DFT results

Au substituting for Si at the Σ19 (331)[1-10] symmetric tilt grain boundary in diamond-cubic Si, substituting for Si 2.2 Å from the boundary plane, charge 0, one solute atom per 0.97 nm² | r²SCAN (remark: not checked against measurements) | segregation energy from a substitutional site in bulk Si (negative if bound) -0.44 eV